(101)-oriented alpha-cristobalite SiO2 with 4.9 Q3 Si-OH surface sites per nm², band of the bend of OH bonded to Si (the higher in wavenumber of 2 such; one mode per cell) at the reacting site after the step O-HfI3* + NH3 → O-HfI2(NH2)* + HI (earlier: HfI4 binds at O-H and loses I as HI), A_cell = 1.6 nm² by rev-vdW-DF2 (remark: such values missed their lab check in r2SCAN+rVV10; the product may have lower forms) -> harmonic frequency ω 1124 cm^-1
initially clean Mo(110) with 4.8 F atoms added per nm², recoil ejection of F from the surface, primary knock-on atom F in the topmost position, 3 F–Mo bonds to the slab, directed along the normal toward vacuum, 0.84 nm² cell, 0 K by r2SCAN+rVV10 on r2SCAN geometries (remark: the same calculation in r2SCAN missed its lab check on differences between elements' cohesive energies) -> vertical dissociation energy for removing a neutral fluorine atom at fixed geometry 5.39 eV
the aqueous cleavage of the Sn-N bond of Sn(OH)3-NHSn(OH)3 (a cluster model of the oxidised surface of a nitride of Sn) by F⁻, 3 further explicit waters, etchant at 1 mol/L, a path on which the metal first binds the new group by ωB97M-V/SMD//B3LYP-D4 (remark: this method missed its lab check; the change with temperature is unreliable; the metal has fewer neighbors than in many solids, so may react far more easily than its film; the metal may hold too few waters; ωB97M-V's barriers on metals are below measured ones; forms with a further bridge, which can be much lower, were left out) -> common logarithm of the transition-state theory (TST) rate per bond per second in 1 molar etchant at 80 °C 3.1
amorphous In-Ga-Zn-O (In:Ga:Zn = 1:3:2), In atom (with a share of the trapped electrons; neighbours O at 2.10, 2.21, 2.23 and 2.56 Å; nearest metal Zn at 2.57 Å; 2.73 Å from the defect) at interstitial H (charge -1; as a hydroxyl; nearest metals Zn at 2.4 Å, Zn at 2.4 Å, Zn at 2.4 Å, Ga at 2.6 Å and In at 2.7 Å) by r2SCAN ΔSCF (remark: not checked against measurements; a learned potential made the glass; metals trap two of the electrons, and in HSE06 such forms are almost never as stable as charge +1; includes a lasting rearrangement of the glass; without the cell's charged background, about 0.2 eV higher per unit of positive charge) -> In 3d chemical shift in binding energy, referenced to the average of all In sites in the defect-free film -0.83 eV